DFT results

Task: estimate the DFT-PBEsol result for Zr2Ti4MoN7 (C2/m).
Answer: elastic Debye temperature 759.8 K

Q: What does HSE06+D3(BJ) give for Ta4C2Se3S (Pm)?
A: The density of states within about 0.4 eV of the Fermi level is 0.176 states/eV per atom and the energy of mixing from Ta2CS2 and Ta2CSe2 in the R-3m structure is 0.723 meV/atom.

Task: estimate the TM result for neutral interstitial Cu in Zn7Se6Te (Imm2) (supercell size: 28 atoms, reference: pure elements) (remark: doubtful: it includes the strain energy of another functional's geometry).
Answer: formation energy 2.3 eV

Q: What does SevenNet-0 (machine-learned potential) give for Y2NiZn (P4/mmm)?
A: The formation energy is -0.4 eV/atom.

Task: estimate the DFT-r2SCAN result for a wurtzite boron monophosphide(10-10) slab (P63mc) (13.8 Å thick layer).
Answer: electron affinity 4.4 eV

Q: What does HISS give for Rh5Co7 (P3m1)?
A: The largest spin moment on one atom is 2.290 μB.

Task: estimate the TM result for a CsRbPdSe2(010) slab (Imm2) (15.2 Å thick layer).
Answer: electron affinity 3.2 eV

Q: What does r2SCAN+D3(BJ) give for substitutional Au on the Pt site (site 3 of 3) in Pt3SnSeS7 (Cm) (with 16.7% gold)?
A: The lattice constant a is 22.51 Å, the lattice constant b is 3.616 Å, the lattice constant c is 6.204 Å, the mean distance from the doped site to its 6 nearest neighbours is 2.515 Å and the change in volume per atom is 0.782 %.

Q: What does DFT-HSE06 give for a PdCu2(001) slab (I4/mmm) (4.5 Å thick layer) (remark: doubtful)?
A: The work function is 4.4 eV.

Task: estimate the DFT-r2SCAN result for RuIr6Ga (P4/mmm).
Answer: lattice constant a 3.832 Å and lattice constant c 7.684 Å

Task: estimate the DFT-r2SCAN result for a CrIr2(10-10) slab (P-62m) (6.2 Å thick layer).
Answer: density of states within about 0.2 eV of the Fermi level 0.978 states/eV per atom, spin polarisation near the Fermi level 39.83 % and largest spin moment on one atom 3.168 μB

Task: estimate the DFT-r2SCAN result for B-type dieuropium trioxide.
Answer: density of states within about 0.4 eV of the Fermi level 0.544 states/eV per atom, spin polarisation near the Fermi level 100 % and largest spin moment on one atom 6.050 μB

Q: What does r2SCAN+rVV10 give for a Fe2HfF8(110) slab (I-42m) (7.0 Å thick layer)?
A: The electron affinity is 4.8 eV.

Task: estimate the r2SCAN+rVV10 result for a neutral Te-on-Se antisite in Bi3Te2Se (P-3m1) (supercell size: 36 atoms, reference: pure elements).
Answer: formation energy 0.5 eV

Task: estimate the PBEsol+D3(BJ) result for CuGa2AsSe2 (Cmc21) (remark: doubtful: the gap is so narrow that the bands may be crossed or inverted).
Answer: computed smallest direct gap 0.231 eV

Task: estimate the DFT-HSE06 result for a neutral Pt vacancy (next to 1 Nb and 11 Pt) in NbPt8 (I4/mmm) (27-atom cell, Pt-rich) (remark: doubtful: it includes the strain energy of another functional's geometry).
Answer: formation energy 1.6 eV

Q: What does OFR2 give for Ag2Cu (P4/mmm)?
A: The density of states within about 0.4 eV of the Fermi level is 0.277 states/eV per atom.

Task: estimate the DFT-PBEsol result for a TiAlN(100) slab (I-4m2) (8.3 Å thick layer).
Answer: work function 3.5 eV

Q: What does r2SCAN+D3(BJ) give for a neutral Sn vacancy (8-fold site) in BaPdSn3 (I4mm) (supercell size: 25 atoms, reference: pure elements) (remark: doubtful: it includes the strain energy of another functional's geometry)?
A: The formation energy is 1.6 eV.

Q: What does DFT-r2SCAN give for CoV (Pm-3m)?
A: The net magnetic moment is 1.0 μB/atom.

Task: estimate the BEEF-vdW result for Pb2Sn2SeTe3 (C2/m) (remark: doubtful).
Answer: mean electron effective mass 0.12 m_e

Q: What does PET-OMAD-S (machine-learned potential) give for S substituting for Se (next to 3 Ca and 3 La) in Ca2LaSe3 (P-3m1) (1 in 12)?
A: The substitution energy is -0.3 eV.

Q: What does DFT-HSE06 give for a CdGaSbSe(11-20) slab (R3m) (6.5 Å thick layer)?
A: The mean distance to the nearest neighbour is 2.539 Å, the distance between the film's outermost nuclei is 4.896 Å and the shortest distance between two atoms is 2.392 Å.

Q: What does BEEF-vdW give for the (101) surface of ZrCo2Ni4 (I4/mmm) (11.0 Å film) (remark: doubtful: it includes the strain energy of another functional's geometry)?
A: The surface energy is 2.2 J/m2.